First-principles data

r2SCAN meta-GGA run on WAlSi (P3212), (0001)-oriented surface finished: surface formation energy = 2.3 J/m²
r2SCAN meta-GGA run on C14 HfAl2, (11-20)-oriented surface finished: surface formation energy = 1.7 J/m²
r2SCAN meta-GGA run on MnCoGe (Pnma), (201)-oriented surface finished: surface formation energy = 1.6 J/m²
r2SCAN meta-GGA run on BaAl2Si2 (Pnma), (101)-oriented surface finished: surface formation energy = 0.9 J/m²
r2SCAN meta-GGA run on KSrBiWO6 (P42/nnm), (101)-oriented surface finished: surface formation energy = 0.6 J/m²
r2SCAN+rVV10 run on Ag16CuZn7Sn8Te8S24 (Cm), (021) surface finished: surface formation energy = 0.6 J/m²
r2SCAN meta-GGA run on GdNiZn (P-62m), (11-21)-oriented surface finished: surface formation energy = 1.2 J/m²
DFT (PBEsol) run on PdAu6 (R-3m), (0001)-oriented surface finished: surface formation energy = 1.3 J/m²
r2SCAN+rVV10 run on CuAuTe4 (P2/c), (011)-oriented surface finished: surface formation energy = 0.5 J/m²
r2SCAN meta-GGA run on Li3LaPd2 (P6/mmm), (10-12)-oriented surface finished: surface formation energy = 0.8 J/m²
r2SCAN meta-GGA run on Pr2NiGa12 (P4/nbm), (111)-oriented surface, spin-paired calculation finished: surface formation energy = 1.0 J/m²
r2SCAN meta-GGA run on NbRhGe (Pnma), (101)-oriented surface finished: surface formation energy = 2.3 J/m²